| Crystal | Space group | Case | Theory | Remark | Result |
|---|---|---|---|---|---|
| InNbO4 | C2/m | using the GaNbO4 cell parameters | DFT (PBEsol) | - | lowest optical phonon frequency at Γ (imaginary shown as negative) -86.18 cm⁻¹; mean clamped-ion dielectric constant 4.500; long-wavelength refractive index n∞ averaged over polarisation directions 2.121 |
| InTe | Fm-3m | (111)-plane biaxial strain: +1.2% | DFT (PBEsol) | without LO-TO splitting | highest phonon wavenumber at q = 0 (without LO–TO splitting) 87 cm⁻¹ |